{"compound": "rock-salt scandium(III) nitride", "space_group": "Fm-3m, #225", "system": "(110) surface, 14.2 Å film", "method": "PBEsol", "density of electronic states g(E) within roughly 0.2 eV on either side of the Fermi level [states/eV per atom]": 0.056}